Calculated properties

The reaction [C4H10O3P]* + Ru(PhEt)(Et-chd) → [C4H10O3P]Ru(PhEt)* + Et-chd (Ru(PhEt)(Et-chd) = (1-ethyl-1,4-cyclohexadiene)(ethylbenzene)ruthenium) at a full inhibitor layer of butylphosphonic acid (bound by BuPO3H2 + OH* → PC4H10O3* + H2O; 3.4 per nm²), less one molecule per cell, on amorphous SiO2 with 4.1×10¹⁴ OH/cm² (1.45 nm² supercell, gas pressure 10 Pa) was studied in transition-state theory on HSE06-D3(BJ)//r²SCAN+rVV10 (remark: not checked against measurements; from a constrained structure, not a true saddle; one patch of a glass that a learned potential made; the constraint may raise the top; the products lie above the transition state; the slab has a lower form; with estimated vibrations), where its E_a(from adsorbed state, 250 °C) in the Arrhenius rate law equals 2.64 eV, its log10 of the rate constant from the adsorbed state in s⁻¹ at 250 °C equals -12.5 and its log10 of the reactive sticking probability at 250 °C equals -22.3.